Computed values

## aqueous cleavage of the Sn-O bond of Sn(OH)3-OZn(OH)(H2O)2 (a cluster model of an oxide of In, Ga, Zn or Sn, such as IGZO or ITO) by HCl, extra explicit H2O: 3, etchant: 1 mol/L, preassociated, pathway: metal binds incoming ligand first
LC-ωPBE-D3(BJ)/SMD//B3LYP-D4 results
remark: this method missed its lab check; the change with temperature is unreliable; the metal has fewer neighbors than in many solids, so may react far more easily than its film; the metal may hold too few waters; ωB97M-V's barriers on metals are below measured ones; forms with a further bridge, which can be much lower, were left out
log10 of the Eyring rate constant per bond (s⁻¹) at 80 °C and 1 M preassociated etchant: 3.3

## Al(N(CH3)2)I adsorbed on Al-terminated Al3Ti(110)
rev-vdW-DF2 results
shortest adsorbate-to-substrate Al–Ti bond distance: 2.60 Å
shortest adsorbate-surface Al-Al bond length: 2.76 Å
shortest adsorbate-to-substrate N–Al bond distance: 2.05 Å
aluminum–nitrogen bond length in the adsorbate: 1.96 Å
carbon–nitrogen bond length in the adsorbate: 1.48 Å
aluminum–iodine bond length in the adsorbate: 2.60 Å

## non-polar orthorhombic (Pbcn) Hf0.5Zr0.5O2 with Sc on 6.25% of the cation sites and compensating vacancies on 1.56% of the O sites, clamped to the polar phase's (001) plane at -2% biaxial strain, in its own lowest orientation, one quasi-random Hf15Zr15Sc2O63 cell
r²SCAN+rVV10 results
mean net Bader charge of Sc: 2.12 e
mean net Bader charge of Hf: 2.72 e
mean net Bader charge of Zr: 2.70 e
mean net Bader charge of O: -1.36 e

## wurtzite Al0.75Sc0.25N with Be on 4.17% of the cation sites and O on 4.17% of the anion sites, stress-free, one quasi-random Al34Sc12Be2N46O2 cell
r²SCAN+rVV10 results
low-frequency dielectric constant for E ⊥ c, clamped cell: 8.95
ε<sub>zz</sub> (static, z ∥ c) at constant strain: 12.08

## gas-phase Co(CO)(NO)(OH<sub>2</sub>)⁺ production via e⁻ + Co(CO)<sub>2</sub>(NO)(OH<sub>2</sub>) → Co(CO)(NO)(OH<sub>2</sub>)⁺ + CO + 2e⁻
r²SCAN-D4//ωB97X-D3(BJ) results
remark: not checked against measurements
0 K thermochemical threshold energy: 8.63 eV

## amorphous SiO<sub>2</sub> with 4.1 OH groups per square nanometer, reaction O-H* + O-Hf(NEt2)3* → (O)2Hf(NEt2)2* + HNEt2 (later ligand exchange; following O-H* + Hf(NEt2)4 → O-Hf(NEt2)3* + HNEt2; the grafted Hf is bonded to one O of the surface), surface supercell of 1.45 nm²
transition-state theory on rev-vdW-DF2//r²SCAN+rVV10 results
remark: r2SCAN+rVV10 missed its lab check on barriers; may be largely strain; one patch of a glass that a learned potential made
log10 k (k in s⁻¹) at 100 °C: 10.4
log10 k (k in s⁻¹) at 200 °C: 10.8
log10 k (k in s⁻¹) at 300 °C: 11.1
log10 k (k in s⁻¹) at 400 °C: 11.3

## 4H-SiC (space group P63mc), Y on Si's site, 4H polytype, quasi-cubic (k) Si site, charge -1
DFT (PBEsol) results
remark: from a small supercell, whose images affect the defect strongly
on-site force constant of Y along the softest direction: 18.8 eV/Å²
middle eigenvalue of the on-site force-constant matrix of Y: 21.6 eV/Å²
largest eigenvalue of the on-site force-constant matrix of Y: 21.6 eV/Å²

## Rh(110) slab with a single F-for-Rh substitution at 4.0 Å depth
r²SCAN+rVV10 on rescaled rev-vdW-DF2 geometries results
remark: the same calculation in rev-vdW-DF2 missed its lab check on pure metals
substitution energy ΔE<sub>sub</sub> (F source: HF gas minus 0.5 H<sub>2</sub>, Rh sink: solid Rh): 3.48 eV
seg. energy (ref. like site at depth 5.2 Å, negative favors this site): 0.04 eV